Computed values

Formula  System  Functional  Quadrupole coupling eQVzz/h of ²⁷Al [MHz]  Field-gradient asymmetry η  Net spin on the atom (in its Voronoi cell) [electrons]  Net s spin on the atom (in its PAW sphere) [electrons]  Net p spin on the atom (in its PAW sphere) [electrons]  Net d spin on the atom (in its PAW sphere) [electrons]
aluminum nitride (AlN)  zinc–vacancy complex (ZnAl–VN), charge -1, spin 1/2, about Cs symmetry, nucleus: Al with 3 N at 1.90 to 1.94 Å, 3.11 Å from the atom with the most spin, mean of 2 alike  HSE06 hybrid DFT  6.42  0.17  0.168  0.015  0.030  0.013